DFT results

At the GGA-PBEsol level, Cd_{Sn} (7-fold site) in Pt3Sn2 intermetallic (Cmcm) (1 in 12) shows a near-Fermi-level density of states (DOS, window half-width ≈ 0.4 eV) of 0.399 states/eV per atom.

According to GGA-PBEsol, a (100)-oriented film of strontium manganese silicide (SrMnSi) (about 10 Å thick (on the ordered crystal's own axes)) has a magnetic moment of 0.78 μB/atom.